DFT results

AlBr3 adsorbed on Al-terminated γ-TiAl(110); rev-vdW-DF2; shortest bond from adsorbate Al to surface Ti: 2.68 Å; shortest bond from adsorbate Al to surface Al: 2.77 Å; shortest bond from adsorbate Br to surface Al: 2.54 Å; longest Al-Br bond length within the adsorbate: 2.57 Å
adsorbed Al(C2H5)Br on Al-terminated Al3Ti(110); rev-vdW-DF2; shortest bond from adsorbate Al to surface Ti: 2.67 Å; shortest bond from adsorbate Al to surface Al: 2.87 Å; shortest bond from adsorbate Br to surface Al: 2.55 Å; Al-Br bond length within the adsorbate: 2.59 Å; Al-C bond length within the adsorbate: 1.99 Å; longest C-H bond length within the adsorbate: 1.11 Å